tetragonal BaPbO3 (I4/mcm), (100) surface, 6.0 Å film; GGA-PBEsol; EA: 4.6 eV
ZrTiO4 (P2/c), (001) surface, 5.1 Å film; HSE; EA: 2.8 eV
GeSc2Se2Te2 (Imm2, #44), (100) facet, 8.4 Å film; revTPSS; EA: 4.0 eV
hexagonal Y2O3 (P-3m1, #164), (0001) facet, 17.4 Å film; GGA-PBEsol; EA: 2.1 eV [observed: Y2O3 (Ia-3): electron affinity = 1.84 eV]
Al2O3 (R3m, #160), (11-20) facet, 4.5 Å film; LDA; EA: 4.0 eV [observed: Al2O3 (phase not stated): electron affinity = 1.92 eV]
LiI (Fm-3m, #225), (110) facet, 8.5 Å film; r2SCAN+D3(BJ); EA: 1.8 eV [observed: LiI (Fm-3m): electron affinity = 1.4 eV]
AlInZnO4 (R3m, #160), (11-20) facet, 8.2 Å film; PBE+D3(BJ); EA: 4.4 eV
WSSe (P3m1, #156), nanosheet, 2 layers; GGA-PBE; EA: 3.3 eV